Simulation summary

r2SCAN gives ThRu<sub>2</sub>Si<sub>2</sub> [I4/mmm] an average volume per atom of 17 Å3/atom.
r²SCAN+rVV10 predicts that Ba<sub>2</sub>W<sub>2</sub>N<sub>5</sub> [C2/m] has an average volume per atom of 17 Å3/atom.
r2SCAN predicts that CaZnTeS [P3m1] has an average volume per atom of 30 Å3/atom.